Calculated properties

gaseous IrCp(CO)(NCMe) (name: (acetonitrile)(carbonyl)(cyclopentadienyl)iridium) was studied in binary-encounter-Bethe (BEB) theory on G0W0 levels//ωB97X-D3(BJ) (remark: not checked against measurements), where its total electron ionization cross section at 50 eV equals 27.4 Å², its total electron ionization cross section at 70 eV equals 29.0 Å², its total electron ionization cross section at 100 eV equals 28.3 Å², its total electron ionization cross section at 200 eV equals 22.7 Å², its total electron ionization cross section at 500 eV equals 13.4 Å² and its total electron ionization cross section at 1000 eV equals 8.17 Å².
the aqueous cleavage of the Si-O bond of Si(OH)2F-OSi(OH)3 (a cluster model of SiO2) by water (2 further explicit waters, in pure water, associative path) was studied in ωB97M-V/C-PCM//B3LYP-D4 (remark: this method missed its lab check; in ωB97M-V/SMD it lies below a neighboring minimum, so is no barrier from that side), where its free energy of the hydrogen-transfer transition state TS2 with respect to the isolated reactants at 25 °C equals 52.9 kJ mol⁻¹ and its relative Gibbs energy of the third transition state (hydrogen transfer, 25 °C, separated reactants = 0) equals 57.7 kJ mol⁻¹.
Within r2SCAN+rVV10, one N atom on free-standing monolayer 1H-WS2 with two S vacancies, one in each face and as close as they can be (remark: r2SCAN+rVV10 missed the one such barrier measured; bonds of the sheet break open; only between two bound sites, not for getting free; leaving the opening costs more) is found to have an activation energy for crossing the sheet from the site where it lands of 0.35 eV.
a C adatom dangling bond above a second-layer C, backed by three Si, near the nitrided SiO2/4H-SiC interface on the polar faces (0.5 Å into the amorphous SiO2 from interface 1, the Si face, (0001), of 4H-SiC against nitrided SiO2, total charge +1, reaction: C-H → bare C + H in a nearby bond) was studied in HISS (remark: one path at one site in one model; the bonds that change differ from those named; an end point may not be fully relaxed; the same calculation in HSE06 missed its lab check), where its energy of the initial state relative to the neutral passivated site alone and a hole at the valence edge of 4H-SiC equals -0.16 eV.